Computed values

When the (100) surface of rutile TiO2 (space group P42/mnm) (11.6 Å film) is calculated with WC, the surface energy is 0.9 J/m². Experimentally, TiO2 (rutile, P42/mnm) has a mean surface energy of 2.2 J/m² (surface enthalpy).